Simulation summary

* α-cristobalite SiO2(101) with a single-silanol density of 4.9 nm⁻², band of the antisymmetric C-H stretch of CH3 bonded to N (the 3rd highest in wavenumber of 3 such; 2 modes per cell) at the reacting site after the step O-H* + Mo(NtBu)2(NMe2)2 → O-Mo(NtBu)2(NMe2)* + HNMe2, supercell cross-section 1.6 nm²: r2SCAN+rVV10 (remark: such values missed their lab check in r2SCAN+rVV10; the product may have lower forms) harmonic wavenumber of the band's lowest mode 3023 cm-1, harmonic wavenumber of the band's highest mode 3027 cm-1
* H-saturated Si(100)-2×1 (two H per dimer, one on each Si), band of the bend of CH bonded to two C and Hf (mixed with the rock of CH3 bonded to N; the 3rd highest in wavenumber of 6 such; 2 modes per cell) at the reacting site after the step Si-H* + HfCp(NMe2)3 → Si-Hf(C5H5)(NMe2)2* + HNMe2, supercell cross-section 1.2 nm²: r2SCAN+rVV10 (remark: the product may have lower forms) harmonic wavenumber of the band's lowest mode 1075 cm-1, harmonic wavenumber of the band's highest mode 1083 cm-1